Calculated properties

At the r2SCAN+rVV10 level, ordered Hf0.75Zr0.25Se0.75Te1.25 [P3m1, #156] (at 1 GPa) shows a calculated band gap of 0.00 eV.